Calculated properties

1. HfSnSe2Te2 (Cm, no. 8): MS-PBEl (remark: doubtful: it includes the strain energy of another functional's geometry) formation energy -0.60 eV/atom
2. Na2InBO4 (I-4, no. 82): HSE06 hybrid DFT mean electron effective mass 0.43 m_e
3. SiC (silicon carbide) (P-4m2, no. 115), +1% biaxial strain in the (001) plane: N12 density of states within about 0.2 eV of the Fermi level 0.223 states/eV per atom, energy relative to the unstrained cell 2.052 meV/atom, mean in-plane stress, positive in tension 3.093 GPa
4. BeZn6Se7 (R3m): r2SCAN meta-GGA hole mass (harmonic mean over directions) 0.340 m_e, shear modulus (Hill average) 31.71 GPa, Young's modulus (Hill average) 82.15 GPa, elastic constant C11 114.5 GPa, elastic constant C12 45.47 GPa
5. RuIr4Si5 (Cmmm, no. 65): r2SCAN meta-GGA (remark: doubtful: it includes the strain energy of another functional's geometry) formation energy -0.35 eV/atom
6. BaYCo4P4 (P4/mmm), at 3 GPa: PBEsol+DMFT computed band gap 0.00 eV
7. RbLiSnF6 (P312, no. 149): PET-MAD-S 1.6 (machine-learned potential) formation energy -2.99 eV/atom
8. CdSn3O4 (P4mm, no. 99), on the lattice of MgSn3O4: r²SCAN+rVV10 density of states within about 0.4 eV of the Fermi level 0.131 states/eV per atom
9. C4H8CuN2O4 (P21/c, no. 14), at 2 GPa: PBEsol+D3(BJ) net magnetic moment 0.05 μB/atom
10. Rb2AgCuTe2 (P-6m2, no. 187): r2SCAN meta-GGA lowest optical phonon at the zone centre (negative if imaginary) 33.06 cm⁻¹
11. BaAl2ZrO6 (P21/c), +2.4% biaxial strain in the (001) plane: DFT (PBEsol) (remark: doubtful) hole mass (harmonic mean over directions) 1.654 m_e
12. Ti5WRu4 (P4/mmm, no. 123): DFT-LDA (remark: doubtful: it includes the strain energy of another functional's geometry) formation energy -0.58 eV/atom